| Compound | Space group | Functional | Remark | Formation energy [eV per atom] | observed |
|---|---|---|---|---|---|
| Y2Sc4InN7 | I4mm, tetragonal | vdW-DF2 | doubtful: it includes the strain energy of another functional's geometry | -1.73 | - |
| CoCu | P-6m2, hexagonal | DFT-PBE | - | 0.16 | - |
| MgZnO2 | R-3m, rhombohedral | r2SCAN+D4 | doubtful: it includes the strain energy of another functional's geometry | -2.34 | - |
| ScIn2GaO6 | R3, rhombohedral | vdW-DF | - | -2.18 | - |
| indium(II) selenide (InSe) | I4/mcm, tetragonal | DFT-PBE | doubtful: it includes the strain energy of another functional's geometry | -0.44 | InSe (phase not stated): formation enthalpy -120 kJ/mol, or -0.622 eV/atom |
| spinel cadmium thiochromite | - | DFT-r2SCAN | doubtful: it includes the strain energy of another functional's geometry | -1.03 | - |
| SnMoS4 | P2/m, monoclinic | r2SCAN+rVV10 | - | -0.57 | - |
| Sr2BiTaO6 | Pmm2, orthorhombic | rVV10 | - | -2.61 | - |
| VW3Ge2Si6 | Cm, monoclinic | DFT-PBE | doubtful: it includes the strain energy of another functional's geometry | -0.24 | - |
| GaIn5N6 | P-6m2 | DFT (LDA) | doubtful: it includes the strain energy of another functional's geometry | -0.11 | - |
| H3Cu2O3I | R-3m, rhombohedral | DFT-r2SCAN | - | -0.76 | - |
| HfSiC2 | P6_3mc, hexagonal | DFT-PBEsol | - | -0.06 | - |